Calculations on the reaction [C6H4N3]* + MoCl5 → Cl* + [C6H4N3]MoCl4* at a full inhibitor layer of benzotriazole (bound by benzotriazole → C6H4N3* + ½ H2; 5.0 per nm²) on bare (100) face of TiN (1.78 nm² of surface per supercell) with rev-vdW-DF2//r²SCAN+rVV10 (remark: not checked against measurements; a structure isn't fully relaxed; from a constrained structure, not a true saddle) yield a transition-state energy (relative to the separated reactants) of 5.62 eV.
Calculations on the reaction [C4H12NSi]* + Ru(C6H6)(chd) → [C4H12NSi]Ru(C6H6)* + chd (Ru(C6H6)(chd) = (benzene)(1,3-cyclohexadiene)ruthenium) at a full inhibitor layer of bis(dimethylamino)dimethylsilane (bound by SiMe2(NMe2)2 + H* → SiC4H12N* + C2H7N; 0.7 per nm²) on methylated amorphous SiO2 with 2.8 Si-CH3/nm² and 1.4 OH/nm² (model of SiOCH) (1.45 nm² of surface per supercell) with r²SCAN+rVV10 (remark: not checked against measurements; from a constrained structure, not a true saddle; one patch of a glass that a learned potential made; the products lie above the transition state; the slab may have a lower form) yield a transition-state energy (relative to the separated reactants) of 1.72 eV.
With r²SCAN+rVV10, we obtain for the reaction N-H* + MoO2Cl2 → N-MoO2Cl* + HCl at a full inhibitor layer of hexafluoroacetylacetone (enol) (bound by Hhfac + NH2* → C5HO2F6* + NH3; 1.7 per nm²) on non-crystalline Si3N4 with 4.3 surface NH2 and 4.3 surface NH per square nanometer (1.16 nm² of surface per supercell) (remark: not checked against measurements; its edge-sharing tetrahedra may be unusually reactive; one patch of a glass that a learned potential made; the slab has a lower form) a transition-state energy (relative to the separated reactants) of 0.47 eV, an activation barrier (from the adsorbed state) of 0.95 eV, a reaction energy (from the separated reactants to the adsorbed products) of 0.14 eV and a reaction energy (from the separated reactants to the separated products) of 0.40 eV.
Calculations on the reaction CoCp2 → Co(C5H5)* + C5H5* (CoCp2 = bis(cyclopentadienyl)cobalt) at a full inhibitor layer of acetylacetone (enol) (bound by Hacac → C5H7O2* + ½ H2; 2.7 per nm²), less one molecule per cell, on bare Cu(111) (1.48 nm² cell) with r²SCAN+rVV10 (remark: not checked against measurements; an unconfirmed saddle; the inhibitors move aside, over an unknown barrier) yield a transition-state energy (relative to the separated reactants) of 0.52 eV, an activation barrier (from the adsorbed state) of 1.58 eV and a shift of the transition-state energy by the inhibitor (inhibited less uninhibited surface, each at its best site) of 0.37 eV.